Computed values

## orthorhombic ScRhO3 (space group Pnma)
DFT (r2SCAN) results
electrons per atom (filled shells, Sc 3d): 1.2
band centre from the valence band top (filled shells, Sc 3d): -4.49 eV
electrons per atom (filled shells, Rh 4d): 7.3
band centre from the valence band top (filled shells, Rh 4d): -2.82 eV
electrons per atom (filled shells, O 2p): 4.9
band centre from the valence band top (filled shells, O 2p): -4.46 eV

## cubic Ba4Re6O19 (space group I23)
DFT (r2SCAN) results
electrons per atom (filled shells, Ba 5p): 5.9
band centre from the Fermi level (filled shells, Ba 5p): -12.03 eV
electrons per atom (filled shells, Re 5d): 4.4
band centre from the Fermi level (filled shells, Re 5d): -5.19 eV
electrons per atom (filled shells, O 2p): 4.9
band centre from the Fermi level (filled shells, O 2p): -4.89 eV

## monoclinic Mg2TaVO6 (space group P21/m)
r2SCAN+U results
calculated least direct gap: 1.50 eV
calculated band gap with spin-orbit coupling: 1.46 eV

## orthorhombic Ti3Ta2MoB4 (space group Amm2)
DFT (r2SCAN) results
bulk modulus: 237 GPa

## SrAgAl2 (space group Cmcm)
DFT (r2SCAN) results
reflectance (450 nm): 51 %
reflectance (550 nm): 51 %
reflectance (633 nm): 47 %
reflectance (650 nm): 47 %

## monoclinic C8H8O (space group P21/c)
r2SCAN+rVV10 shifted to the HSE06 gap results
onset of direct absorption at 1 per μm: 4.45 eV
calculated onset above band gap: 0.14 eV
onset of direct absorption at 10 per μm: 4.85 eV
direct absorption at 589 nm: 0.00 per μm
efficiency of an ideal solar cell 0.5 μm thick by direct absorption: 0.0 %

## tetragonal TiFeCo2 (space group P4/mmm)
DFT (r2SCAN) results
volume: 12.3 Å³/atom

## CaLaCu2Si2 (space group P-3m1)
DFT (r2SCAN) results
colour CIELAB (L*): 76
colour CIELAB (a*): -6
colour CIELAB (b*): 18
colour CIELAB (C*): 19

## cubic ThAu2Hg (space group Fm-3m)
DFT (r2SCAN) results
mean Bader basin volume (Th): 20.9 Å³
mean Bader basin volume (Au): 23.6 Å³
mean Bader basin volume (Hg): 22.2 Å³

## rhombohedral K4Ac3PuS8 (space group R-3m)
hybrid DFT (HSE06) results
calculated band gap: 2.84 eV

## tetragonal NdNi2B2C (space group I4/mmm)
DFT (r2SCAN) results
unscreened plasma energy of free electrons: 4.64 eV
least unscreened plasma energy over polarisations: 3.77 eV
sunlight absorbed by an opaque piece: 46 %
daylight through a 10 nm film: 23 %
mean interband ε2 from 800 to 2500 nm: 12

## GdErO2Br2 (space group P4mm)
hybrid DFT (HSE06) results
remark: 4f levels left out
calculated band gap: 5.50 eV